Computed values

GaN(10-10) with every surface Ga capped by one NH<sub>2</sub> and every surface N by one H, reaction NH2* + H2O2 → OOH* + NH3 (surface group's replacement), 0.99 nm² cell by r²SCAN+rVV10 → highest occupied level of the slab relative to the vacuum level before the reaction -5.08 eV, vacuum-aligned lowest empty level of the slab before the surface reaction -2.52 eV, post-reaction HOMO level of the slab relative to E<sub>vac</sub> (any gaseous by-product removed) -5.18 eV, lowest unoccupied energy level of the product slab with respect to vacuum, without any gaseous by-product -2.62 eV
AlF<sub>2</sub> on Al/Ru-terminated RuAl(110) by r²SCAN+rVV10//rev-vdW-DF2 (remark: the same calculation in rev-vdW-DF2 missed its lab check; the slab's lower magnetic state isn't used) → E<sub>f</sub> [reference phases: Al(s), HF(g), H<sub>2</sub>(g)] -4.28 eV
clean Ta(110), ordered monolayer of the carboxylic acid C13H23F3O2 (R-COOH → RCOO* + ½ H2, R = 12,12,12-trifluorododecyl), 3.72 molecules per nm², 2 per cell by rev-vdW-DF2 (remark: a carboxylate has bent over, and binds through its carbon too) → count of tail torsion angles in the gauche state 0 per cell, average number of bonds formed with the substrate 7.5 per molecule, average O–Ta bond length (molecule–surface) 2.18 Å, average C–Ta bond length (molecule–surface) 2.54 Å
clean rutile TiO<sub>2</sub>(110), C atom (in C2H6N; bonded to 3 H and N; one of 2 alike) of reacted Hf(NMe2)4 (split into C6H18HfN3 (on O and Ti) and C2H6N (on Ti)), coverage 0.87 per nm² by r²SCAN+rVV10 (remark: other products may be lower) → shortest C-H bond distance 1.09 Å, maximum bond distance r<sub>max</sub>(C–H) 1.10 Å, C-N bond distance 1.45 Å, height relative to the topmost heavy atom of the surface before adsorption 1.8 Å